compound & system & theory & remark & result \\
\hline
Al(N(CH$_{3}$)$_{2}$)I2 adspecies on the Al-terminated (110) surface of Al$_{3}$Ti & - & rev-vdW-DF2 & - & shortest Al–Ti bond length between adsorbate and surface 2.74 Å; shortest Al_ads–Al_surf distance 2.80 Å; shortest N–Al bond length between adsorbate and surface 2.02 Å; shortest I–Al bond length between adsorbate and surface 2.78 Å; d(Al–N) in the adsorbate 2.00 Å; d(C–N) in the adsorbate 1.48 Å \\
Al(CH$_{3}$)Br adsorbed on the Al-terminated (110) surface of γ-TiAl & - & rev-vdW-DF2 & - & shortest Al–Ti bond length between adsorbate and surface 2.65 Å; shortest Al_ads–Al_surf distance 2.85 Å; shortest Br–Al bond length between adsorbate and surface 2.51 Å; d(Al–Br) in the adsorbate 2.65 Å; d(Al–C) in the adsorbate 1.98 Å; d(C–H) in the adsorbate 1.10 Å \\
AlMe2Cl adsorbed on bare C54-TiSi2(001) & associative (non-dissociative) adsorption at 0.64 nm⁻² & r²SCAN+rVV10 & the thin slab distorts; the surface is metastable, as it has a lower form; at best metastable, as a reacted form is lower in r2SCAN+rVV10 & shortest bond from adsorbate Al to surface Ti 2.94 Å; shortest bond from adsorbate Cl to surface Ti 2.53 Å; shortest bond from adsorbate C to surface Ti 2.48 Å; shortest bond from adsorbate Al to surface Si 2.45 Å; shortest bond from adsorbate H to surface Ti 2.15 Å; largest change in Al-Cl bond length on adsorption 0.224 Å \\